{"formula": "BaRh3Sn2", "sg": "P6/mmm", "xc": "HSE", "remark": "doubtful: it includes the strain energy of another functional's geometry", "energy of formation [eV per atom]": -0.73}
{"formula": "Mo2TaVC2", "sg": "Cm", "xc": "r2SCAN+SOC", "energy of formation [eV per atom]": -0.31}
{"formula": "Zn3SSeTe", "sg": "Imm2", "xc": "GGA-PBEsol", "energy of formation [eV per atom]": -0.59}
{"formula": "Al5NP3As", "sg": "R3m", "xc": "MS0", "remark": "doubtful: it includes the strain energy of another functional's geometry", "energy of formation [eV per atom]": -0.69}
{"formula": "Cs3NaS", "sg": "Pm-3m", "xc": "SOGGA", "energy of formation [eV per atom]": -0.52}
{"formula": "YScCu2Ge2", "sg": "P3m1", "xc": "r²SCAN", "energy of formation [eV per atom]": -0.75}
{"formula": "ordered MgYCuAs1.5P0.5", "sg": "Cm", "xc": "MS-PBEl", "remark": "doubtful: it includes the strain energy of another functional's geometry", "energy of formation [eV per atom]": -0.88}
{"formula": "Cs2SnI3Br", "sg": "I4mm", "xc": "GAM", "remark": "doubtful: it includes the strain energy of another functional's geometry", "energy of formation [eV per atom]": -1.24}
{"formula": "LaIrSiO", "sg": "P4/nmm", "xc": "MACE-MPA-0 (machine-learned potential)", "energy of formation [eV per atom]": -1.93}
{"formula": "ScAgTe2", "sg": "P-3m1", "xc": "GGA-PBEsol", "energy of formation [eV per atom]": -0.78}
{"formula": "LaAuO3", "sg": "R-3c", "xc": "GGA-PBEsol", "energy of formation [eV per atom]": -1.67}
{"formula": "ordered YP0.25Sb0.75", "sg": "Cmmm", "xc": "LDA", "energy of formation [eV per atom]": -1.33}
{"formula": "Mg2GeSe4", "sg": "I-42m", "xc": "HSE", "energy of formation [eV per atom]": -0.93}
{"formula": "ScAuS2", "sg": "P3m1", "xc": "RPA@r2SCAN", "energy of formation [eV per atom]": -1.26}
{"formula": "Ag3BiSe4", "sg": "P-43m", "xc": "HSE", "remark": "doubtful: it includes the strain energy of another functional's geometry", "energy of formation [eV per atom]": -0.11}
{"formula": "half-Heusler NbIrGe", "sg": "F-43m", "xc": "PET-MAD-S 1.6 (machine-learned potential)", "energy of formation [eV per atom]": -0.67}
{"formula": "thallium tantalum selenide", "sg": "I-43m", "xc": "PET-OMat-S (machine-learned potential)", "energy of formation [eV per atom]": -0.60}
{"formula": "Pt2Cu3Ni3", "sg": "Fmmm", "xc": "HSE", "remark": "doubtful", "energy of formation [eV per atom]": -0.21}
{"formula": "Mg2ScPd3", "sg": "P4/mmm", "xc": "TM", "remark": "doubtful: it includes the strain energy of another functional's geometry", "energy of formation [eV per atom]": -0.70}
{"formula": "MoSi2-type Ti2Zn", "sg": "I4/mmm", "xc": "r²SCAN", "energy of formation [eV per atom]": -0.19}
{"formula": "La3AlC", "sg": "Pm-3m", "xc": "MS2", "energy of formation [eV per atom]": -0.21}
{"formula": "Cu2HgSiSTe3", "sg": "Cm", "xc": "GGA-PBEsol", "energy of formation [eV per atom]": -0.15}
{"formula": "YWN3", "sg": "Pmc21", "xc": "rev-vdW-DF2", "remark": "doubtful: it includes the strain energy of another functional's geometry", "energy of formation [eV per atom]": -1.13}
{"formula": "AgNiSn", "sg": "P4/nmm", "xc": "r²SCAN", "energy of formation [eV per atom]": 0.03}